Simulation summary

Calculations on the point defect Fe_Zn in zinc monoselenide (spin-polarized, total moment 5 μB at charge state +1 and 4 μB at charge state 0) with hybrid DFT (HSE06) (remark: such energies were too low in their lab check) yield a vertical luminescence energy for conduction-band electron capture, initial defect charge +1 of 1.86 eV, a vertical absorption energy for exciting an electron from the defect at charge 0 to the conduction band of 2.38 eV and a vertical photoionisation energy for hole release from charge state +1 of 0.56 eV.

Calculations on the band of the antisymmetric Mo-N stretch of N bonded to C and Mo (mixed with the C-N stretch of N bonded to C and Mo; rock of CH3 bonded to C; one mode per cell) at the reacting site after the step Si-H* + Mo(NtBu)2(NMe2)2 → Si-Mo(NtBu)2(NMe2)* + HNMe2 on H-passivated Si(100)-2×1 surface made up of H–Si–Si–H dimers (slab model with a cell area of 1.2 nm²) with DFT-PBEsol (remark: not checked against measurements; the product may have lower forms) yield a surface-normal component of the infrared intensity per cell of 0.1 km/mol.

Calculations on solute In atoms in orthorhombic rhodium monosilicide in Pnma (chemical-potential range limited by precipitation of the pure elements or by vacancies forming spontaneously, without other compounds as competing phases) with RPBE on r2SCAN geometries (remark: not checked against measurements) yield a Q_int (equilibrium, Rh-rich, from the most stable site) of 5.18 eV and a Q_int (equilibrium, Si-rich, from the most stable site) of 4.13 eV.

Calculations on the Mg_Zn–Li_Zn center in monoclinic indium gallium zinc oxide in P2/m (Ga and Zn ordered in rows, charge +1, spin 1, about Cs symmetry, nucleus: In with 6 O at 2.15 to 2.26 Å, 3.1 Å from the atom with the most spin, mean of 2 alike) with PBEsol on HSE06 geometries yield a ¹¹⁵In nuclear quadrupole coupling constant of 197 MHz and a spin-up minus spin-down electron count in the atom's Voronoi cell of -0.001 electrons.

Calculations on the Si_Al–Ge_Al center in α-aluminum(III) oxide in R-3c (charge +1, spin 1/2, about C1 symmetry, nucleus: Ge with 5 O at 1.87 to 2.14 Å, part of the defect and with the most spin) with PBEsol on HSE06 geometries (remark: this charge is never the stable one) yield a CQ(⁷³Ge) of -17.5 MHz and a spin-up minus spin-down electron count in the atom's Voronoi cell of 0.369 electrons.

Calculations on a Zn atom (bonded to 5 O at 1.98 to 2.20 Å) in amorphous In-Ga-Zn-O (In:Ga:Zn = 2:1:2) (quenched sample no. 5, free of defects) with r2SCAN with semicore states (remark: such values missed their lab check; a learned potential made the glass) yield a ⁶⁷Zn NMR quadrupolar coupling parameter C_Q of 20.1 MHz.

Calculations on layered hexagonal (held flat) AlN with Zn on 16.7% of the cation sites and Ti on 16.7% of the cation sites (clamped to the wurtzite phase's (0001) plane at -3% biaxial strain, one quasi-random Al32Zn8Ti8N48 cell) with r2SCAN+rVV10 yield an effective coordination number of aluminum of 3.2, an average bond length lav of Al of 1.772 Å, an effective coordination number of zinc of 3.1, an average bond length lav of Zn of 1.856 Å, an effective coordination number of titanium of 3.4 and an average bond length lav of Ti of 1.839 Å.

With rev-vdW-DF2, we obtain for Re 3-mer on monolayer hexagonal BN (most stable cluster geometry obtained, surface reaction not included) (remark: the same calculation in r2SCAN+rVV10 missed its lab check) an energy released per atom when isolated adatoms aggregate into the cluster (positive if exothermic) of 2.95 eV, a ΔE for detaching one adatom to infinite separation on the surface of 4.35 eV, an excess energy per atom relative to the bulk metal of 4.94 eV and a binding energy per atom relative to free atoms (positive = bound) of 3.14 eV.

With r2SCAN on HSE06 geometries, we obtain for Al on Ga's site next to Be on Ga's site in β-Ga2O3 in C2/m (charge 0, spin 1/2, on the Ga site with 4 O at a mean 1.84 Å and the Ga site with 6 O at a mean 2.00 Å, about C1 symmetry, nucleus: Ga with 6 O at 1.94 to 2.09 Å, 4.2 Å from the atom with the most spin) (remark: the isotropic part lacks core polarization; in a test radical the isotropic part was over 25% off the all-electron value) a ⁶⁹Ga isotropic hyperfine coupling of -5.85 MHz and an anisotropic part (A∥ − a_iso)/2 of the ⁶⁹Ga hyperfine interaction of 0.21 MHz.

With r2SCAN+rVV10, we obtain for the reaction Si-N + CH3OH → Si-OCH3 + H-N of one molecule with one Si-N bond in Si40O40N18C10H14 model of amorphous SiOCN with 11 at.% hydrogen (saddle point for a typical Si–N bond (1.72 Å), Si coordinated by 2 O and 2 N, leaving N coordinated by 3 Si, angles to the bond 122° and 127°) (remark: the glass is a bond-switching model; other bonds change too; the attacked bond doesn't fully break) a net atomic charge on the attacked Si (Bader) of 3.18 e, an atoms-in-molecules (AIM) net charge of the leaving nitrogen of -2.15 e, a q_Bader(O of the molecule) of -1.33 e and a Bader charge on the transferred H atom of 0.52 e.

Calculations on the reaction PH3(g) → PH2* + H* (dissociative adsorption; PH2 goes to the Al atom and H to the N atom) at two bonded surface atoms (bare Al and bare N) on AlN(11-20) (clean surface) (computational cell spanning 1.07 nm^2) with HSE06-D3(BJ)//r2SCAN+rVV10 (remark: not checked against measurements) yield a reactant adsorption energy (negative if bound) of -1.17 eV and a reaction energy ΔE (separated reactants → product) of -1.56 eV.

With DFT (r2SCAN), we obtain for chromium diffusing interstitially in cubic calcium difluoride (path: the lowest for long-range travel, charge +1) (remark: depends on the cell's size; the supercell may bias an open shell's anisotropy; not checked against measurements) a dE_m/dε for in-plane biaxial strain, (001) plane (ε > 0 in tension, min. over orientations) of -115 meV/%, a maximum ∂Em/∂ε_biax over orientations, (001) plane, tensile strain positive of -84 meV/%, a lower limit over orientations of the slope of hopping barrier versus tensile strain, uniaxial loading along [110] of -115 meV/% and a max. dE_m/dε over orientations (uniaxial stress ∥ [110], tensile ε > 0) of 70 meV/%.

With rev-vdW-DF2, we obtain for an isolated Na atom on a single MoSe2 layer (remark: the same calculation in r2SCAN+rVV10 missed its lab check on metal adatoms) an adsorption energy referenced to the isolated gas-phase atom (negative if bound) of -0.933 eV.

Calculations on an In atom (bonded to 4 O at 2.03 to 2.10 Å) in amorphous In-Ga-Zn oxide (In:Ga:Zn = 4:1:1) (defect-free, quenched sample 7) with r2SCAN with semicore states (remark: such values missed their lab check, which had only other elements; a learned potential made the glass) yield a ¹¹⁵In nuclear quadrupole coupling constant (C_Q) of 215 MHz.

Calculations on an O atom (bonded to C; one of 3 alike) of intact adsorbed Co(CO)3(NO) on clean (111) surface of iridium (at a coverage of 0.98/nm²) with PBEsol ΔSCF on r2SCAN+rVV10 geometries (remark: its lab check passed, but had no case like this; at best metastable, as a reacted form is lower) yield an O 1s binding energy (referenced to the Fermi level, calibrated to one measured line) of 531.35 eV.

With DD-RSH-CAM, we obtain for the point defect Zn_i in cubic ordered Ga0.75Al0.25P in P-43m (ordered alloy) (remark: a lower state may be missing; the guest may have taken a host atom's site; this method missed its lab check) an ε(+2/0) − Ev of 1.45 eV and an Ec − ε(+2/0) of 0.92 eV.

With r2SCAN+rVV10, we obtain for the reaction BH2* → BH* + H* (decomposition of an adsorbed fragment; the group's H moves to a surface C atom that is bonded to its site) at the two atoms of one dimer (C-BH2 and bare C) on diamond(001)-2x1, H-covered except at the site (1.01 nm² simulation cell) (remark: other bonds change too; the surface rearranged as it relaxed) a zero-point vibrational energy (ZPVE) correction to the reaction energy of 0.02 eV.

Calculations on layered hexagonal (held flat) AlN with Mg on 8.33% of the cation sites and Si on 8.33% of the cation sites (clamped to the wurtzite phase's (0001) plane at 0% biaxial strain, one quasi-random Al40Mg4Si4N48 cell) with r2SCAN+rVV10 yield a mean net Bader charge of Al of 2.53 e, a mean net Bader charge of Mg of 1.69 e, a mean net Bader charge of Si of 3.19 e and a mean net Bader charge of N of -2.51 e.

Calculations on the third intermediate in the aqueous cleavage of the Si-Si bond of Si(OSiH3)2(SiH3)-SiH3 (a cluster model of silicon under its native oxide) by F⁻ (3 further explicit waters, etchant at 1 mol/L, associative path; at this point: with the bond broken and a new group on the center) with B3LYP-D4/C-PCM yield a Si-Si bond distance (bond to the leaving group) of 4.219 Å, an internuclear separation R(Si–F) of the new bond of 1.730 Å and an angle subtended at the central atom by the added group and the leaving group of 131 degrees.

With HSE06 on r2SCAN geometries, we obtain for cubic carborundum in F-43m (strained along the (100) plane normal, no lateral cell relaxation) (remark: not checked against measurements; in r2SCAN an instability sets in before the peak) an estimated ideal uniaxial strength with fixed lateral dimensions (stress at the r2SCAN peak strain) of 103.6 GPa.

With r2SCAN ΔSCF on r2SCAN+rVV10 geometries, we obtain for an N atom (in C4H13N2Si; bonded to 2 C and Si) of the adsorbed product of the step O-H* + SiH(NMe2)3 → O-SiH(NMe2)2* + HNMe2 on hydroxylated m-HfO2(-111) with 2.3 terminal OH, 2.3 bridging OH and 2.3 H2O per nm² (at a coverage of 0.76/nm²) (remark: not checked against measurements; the product may have lower forms) a N 1s binding energy shift with respect to N bound to 2 C and one Si in gaseous tris(dimethylamino)silane of -0.23 eV, a N 1s XPS binding energy shift due to initial-state effects, relative to N attached to 2 C and Si in 3DMAS vapor of 0.61 eV and a final-state contribution to the N 1s core-level shift vs. N bonded to 2 C and Si in gas-phase SiH(NMe2)3 of -0.84 eV.

With RPBE//rev-vdW-DF2, we obtain for the reaction H2* → 2 H* on Ru(0001) precovered with 2.9 PF3 per nm² (1.02 nm² cell) an ETS − EIS, with the adsorbed reactant as initial state of 0.05 eV, a reverse reaction barrier with respect to separately adsorbed products of 0.67 eV, an apparent activation energy relative to the gas-phase reactant of -0.23 eV and a change in transition-state energy from the clean surface, with both energies relative to the gas of 0.02 eV.

Calculations on an O atom (bonded to 3 In and 1 Zn; 2.86 Å from the defect) at an O vacancy with one H 3.6 Å away (charge -1; as H on metal; the missing O was bonded to 3 In and 1 Zn; the metals nearest to the vacant site are In at 1.7 Å, In at 2.0 Å, In at 2.3 Å, In at 3.5 Å and In at 3.9 Å) in amorphous In-Ga-Zn oxide (In:Ga:Zn = 10:1:1) with HSE06 on r2SCAN geometries (remark: such values missed their lab check; a learned potential made the glass; it may ionize in a larger cell; metals trap two of the electrons, and in HSE06 such forms are almost never as stable as charge +1) yield a ¹⁷O quadrupole coupling C_Q (eQV_zz/h) of 2.35 MHz.

Calculations on the reaction Cu(hfac)(cod)(g) + 3/2 [Al(N(CH3)2)3]2(g) + 7/2 H2(g) → CuAl2(s) + Al(N(CH3)2)2(hfac)(g) + cod(g) + 7 HN(CH3)2(g) (cod: 1,5-cyclooctadiene, hfac: hexafluoroacetylacetonate) with r2SCAN+rVV10//rev-vdW-DF2 (remark: this method missed its lab check, putting depositions too far uphill) yield an electronic contribution to the reaction energy of 2.23 eV, a thermodynamic driving force as ΔG of reaction at 200 °C, each gas at 1 bar of -0.49 eV, a thermodynamic driving force as ΔG of reaction at 300 °C, each gas at 1 bar of -1.15 eV and a thermodynamic driving force as ΔG of reaction at 400 °C, each gas at 1 bar of -1.78 eV.